{"compound": "Si(100)-(2×1), with one H on each dimer atom, after replacing 6.8 H per nm² by I", "system": "reaction H(surface) + 1/2 I2(g) → I(surface) + 1/2 H2(g), 1.18 nm² cell", "method": "r2SCAN+rVV10", "remark": "this method missed its lab check on metals", "mean differential reaction energy over the range from zero to this coverage [eV]": -0.85}
{"compound": "Cu(111) + 9.1 O/nm² (adsorbed on the bare surface)", "system": "reaction 1/2 O2(g) → O(surface), cell area 0.66 nm²", "method": "rev-vdW-DF2//r2SCAN+rVV10", "remark": "r2SCAN+rVV10 missed its lab check; a rebuilt layer, which a real surface needn't reach", "mean differential reaction energy over the range from zero to this coverage [eV]": -1.58, "mean reaction energy between 6.1 nm⁻² and this coverage [eV]": -1.62}
{"compound": "wurtzite ZnO(0001), hydroxylated (5.6 bridging OH nm⁻²), after HCl uptake of 7.4 nm⁻²", "system": "reaction HCl(g) → HCl(surface, split or whole), cell area 1.08 nm²", "method": "RPA@PBEsol//r2SCAN+rVV10", "remark": "not checked against measurements; a rebuilt layer, which a real surface needn't reach; the polar slab has an unscreened field", "mean differential reaction energy over the range from zero to this coverage [eV]": -1.42}
{"compound": "Al(110) + 4.4 S/nm² (adsorbed on the bare surface)", "system": "reaction S(g) → S(surface), cell area 0.90 nm²", "method": "r2SCAN+rVV10", "remark": "this method missed its lab check; a rebuilt layer, which a real surface needn't reach", "mean differential reaction energy over the range from zero to this coverage [eV]": -5.12}
{"compound": "bare AlN(10-10) following hydrogen adsorption, 13.0 × 10¹⁴ cm⁻² H added", "system": "reaction H(g) → H(surface), cell area 0.93 nm²", "method": "RPBE//r2SCAN+rVV10", "remark": "not checked against measurements", "mean differential reaction energy over the range from zero to this coverage [eV]": -2.98}
{"compound": "bare NiAl(110) following hydrogen adsorption, 8.7 × 10¹⁴ cm⁻² H added", "system": "reaction 1/2 H2(g) → H(surface), cell area 0.92 nm²", "method": "RPBE//r2SCAN+rVV10", "remark": "r2SCAN+rVV10 missed its lab check", "mean differential reaction energy over the range from zero to this coverage [eV]": -0.11, "mean reaction energy between 4.3 nm⁻² and this coverage [eV]": -0.06}
{"compound": "hydroxylated α-Al2O3(0001), with 15.3 bridging OH per nm², after adsorbing 4.4 HF per nm²", "system": "reaction HF(g) → HF(surface, split or whole), 1.37 nm² cell", "method": "rev-vdW-DF2//r2SCAN+rVV10", "remark": "not checked against measurements; a rebuilt layer, which a real surface needn't reach", "mean differential reaction energy over the range from zero to this coverage [eV]": -1.26, "mean reaction energy between 2.9 nm⁻² and this coverage [eV]": -1.24}
{"compound": "rearranged model of OH-containing a-SiO2 with HCl adsorbed at an areal density of 5.5 nm⁻²", "system": "reaction HCl(g) → HCl(surface, split or whole), cell area 1.45 nm²", "method": "(RPA+rSE)@PBEsol//r2SCAN+rVV10", "remark": "not checked against measurements; a rebuilt layer, which a real surface needn't reach; one patch of a glass that a learned potential made", "mean differential reaction energy over the range from zero to this coverage [eV]": -0.35}
{"compound": "rearranged form of bare monoclinic HfO2(001), after replacing 5.7 O per nm² by S", "system": "reaction O(surface) + H2S(g) → S(surface) + H2O(g), cell area 1.05 nm²", "method": "r2SCAN+rVV10", "remark": "not checked against measurements; a rebuilt layer, which a real surface needn't reach", "mean differential reaction energy over the range from zero to this coverage [eV]": -0.07, "mean reaction energy between 2.8 nm⁻² and this coverage [eV]": 0.13}
{"compound": "Si0.5Ge0.5(100)-(2×1) with one H per dimer atom, after substituting F for 6.5 H per nm²", "system": "reaction H(surface) + HF(g) → F(surface) + H2(g), cell area 1.23 nm²", "method": "RPA@PBEsol//r2SCAN+rVV10", "remark": "r2SCAN+rVV10 missed its lab check on metals; a rebuilt layer, which a real surface needn't reach; one random arrangement of the alloy", "mean differential reaction energy over the range from zero to this coverage [eV]": -0.75}
{"compound": "β-Si3N4(0001) with surface densities of 6.0 nm⁻² NH2 and 6.0 nm⁻² NH, following replacement of 4.0 nm⁻² NH2 with Cl", "system": "reaction NH2(surface) + HCl(g) → Cl(surface) + NH3(g), cell area 1.50 nm²", "method": "rev-vdW-DF2//r2SCAN+rVV10", "remark": "not checked against measurements", "mean differential reaction energy over the range from zero to this coverage [eV]": -0.40, "mean reaction energy between 2.0 nm⁻² and this coverage [eV]": -0.34}
{"compound": "hydroxylated β-Ga2O3(010), with 5.8 terminal OH and 5.8 bridging OH per nm², after replacing 11.6 OH per nm² by Br", "system": "reaction OH(surface) + HBr(g) → Br(surface) + H2O(g), 1.37 nm² cell", "method": "HSE06//r2SCAN+rVV10", "remark": "not checked against measurements; a rebuilt layer, which a real surface needn't reach", "mean differential reaction energy over the range from zero to this coverage [eV]": -0.09, "mean reaction energy between 8.7 nm⁻² and this coverage [eV]": 0.33}
{"compound": "bare TiN(100) following hydrogen adsorption, 1.4 × 10¹⁴ cm⁻² H added", "system": "reaction 1/2 H2(g) → H(surface), cell area 0.71 nm²", "method": "r2SCAN+rVV10", "remark": "not checked against measurements", "mean differential reaction energy over the range from zero to this coverage [eV]": 0.11}
{"compound": "monolayer MoS2 with 5.7 × 10¹⁴ cm⁻² of adsorbed hydrogen", "system": "reaction H(g) → H(surface), cell area 1.40 nm²", "method": "rev-vdW-DF2//r2SCAN+rVV10", "remark": "not checked against measurements; this coverage is unstable against its neighbours, or a lower structure was missed", "mean differential reaction energy over the range from zero to this coverage [eV]": -1.10}
{"compound": "initially bare InP(110), after adsorbing 8.2 HCl per nm²", "system": "reaction HCl(g) → HCl(surface, split or whole), 1.47 nm² cell", "method": "rev-vdW-DF2//r2SCAN+rVV10", "remark": "r2SCAN+rVV10 missed its lab check on metals; a rebuilt layer, which a real surface needn't reach", "mean differential reaction energy over the range from zero to this coverage [eV]": -1.02, "mean reaction energy between 6.1 nm⁻² and this coverage [eV]": -0.59}
{"compound": "bare RuAl(110) following oxygen adsorption, 4.0 × 10¹⁴ cm⁻² O added", "system": "reaction 1/2 O2(g) → O(surface), cell area 1.00 nm²", "method": "rev-vdW-DF2//r2SCAN+rVV10", "remark": "r2SCAN+rVV10 missed its lab check; r2SCAN+rVV10's magnetism here may be an artefact; this coverage is unstable against its neighbours, or a lower structure was missed", "mean differential reaction energy over the range from zero to this coverage [eV]": -3.16, "mean reaction energy between 1.0 nm⁻² and this coverage [eV]": -3.16}